LDA run on C18H10Cl2 (space group #2), at 4 GPa finished: directional harmonic mean hole mass ⟨1/mh*⟩⁻¹ = 1.942 m₀
r2SCAN+D3(BJ) run on C8H8OSe2 (space group #2), at 0.5 GPa finished: directional harmonic mean hole mass ⟨1/mh*⟩⁻¹ = 2.149 m₀
HSE06 run on Ba3SiS4O (space group #160), at 1 GPa finished: calculated energy gap = 3.89 eV
BEEF-vdW run on V2ZnSe4 (space group #12) finished: electronic DOS in a window of about ±0.2 eV centered on the Fermi energy = 0.518 states/eV per atom
LDA+U run on lead manganese tungstate (space group #12), spins parallel finished: maximum spin magnetic moment on a single atom = 4.120 μB
PBEsol run on Ni7Co3 (space group #38), +1% uniaxial strain along [100] finished: calculated energy gap = 0.00 eV
PBEsol run on 4H-germanium (space group #194), +1.5% shear strain between [0001] and [11-20] finished: lowest optical phonon frequency at Γ (imaginary shown as negative) = 46.81 cm⁻¹
MACE-MPA-0 (machine-learned potential) run on RuNaS3 (space group #148) finished: Hill shear modulus = 6.21 GPa, Young's modulus (Voigt–Reuss–Hill average) = 17.26 GPa, elastic modulus C11 = 54.69 GPa, elastic modulus C12 = 30.92 GPa, elastic modulus C13 = 15.94 GPa, elastic modulus C33 = 26.61 GPa